thermally driven ALD of rhodium on Rh(111) with [Rh(η5-C5H5)(η2-C2H4)2] in the first half-cycle and HCOOH in the second, doses: 10 Pa for 2 s then 100 Pa for 10 s, with 5 s purges | a mean-field microkinetic model on r²SCAN+rVV10//rev-vdW-DF2 (worse than guessing on published processes) (remark: this model missed its lab check; the model has no sink for the precursor's carbon, so any that stays limits growth; the slab's lower magnetic state isn't used; no growth of Rh, with solid C favoured; that may be false, as this functional puts deposition too far uphill; not yet steady) | net growth per cycle (GPC) of Rh at 200 °C 0.0065 atoms/nm²
thermal atomic layer deposition of RhSi from RhH(PF<sub>3</sub>)<sub>4</sub> and then Si<sub>2</sub>H<sub>6</sub> on the silicon-terminated RhSi(011) surface (MnP structure, b < a < c), doses: 10 Pa for 2 s then 100 Pa for 10 s, with 5 s purges | a mean-field microkinetic model on optB88-vdW//rev-vdW-DF2 (worse than guessing on published processes) (remark: this model missed its lab check; growth from the precursor alone may be false; no growth of RhSi, with solid SiP favoured; that may be false, as this functional puts deposition too far uphill; not yet steady) | net growth per cycle (GPC) of Rh at 200 °C 0.039 atoms/nm² | net growth per cycle (GPC) of Si at 200 °C 0.052 atoms/nm² | net growth per cycle (GPC) of Rh at 300 °C 0.040 atoms/nm² | net growth per cycle (GPC) of Si at 300 °C 0.053 atoms/nm²